Computed values

| Crystal | System | Functional | Remark | Result |
|---|---|---|---|---|
| H<sub>2</sub>* dissociation to 2 H* on Ir(111) pre-covered with 7.8 Cl atoms/nm² | A = 1.03 nm² | optB88-vdW//rev-vdW-DF2 | the same calculation in rev-vdW-DF2 missed its lab check on clean surfaces' barriers; the search may have missed a lower arrangement of the layer; no saddle was found on the path | energy of the highest point on the proposed path relative to the adsorbed reactant 0.18 eV; maximum of the proposed path's energy profile (separately adsorbed products set to zero) 0.35 eV; E<sub>max</sub>(proposed path) − E(gas-phase reactant) 0.03 eV |
| Mo(CH<sub>2</sub>CHCHCH<sub>2</sub>)<sub>3</sub>(a) → Mo(CH<sub>2</sub>CHCHCH<sub>2</sub>)<sub>2</sub>(a) + CH<sub>2</sub>CHCHCH<sub>2</sub>(a) on the molybdenum (110) surface | - | RPBE//rev-vdW-DF2 | the barrier may be far too high, as the path may not begin at the reactant's lowest pose; no saddle, as the path falls straight to the products | energy of the highest point on the proposed path relative to the adsorbed reactant 1.36 eV |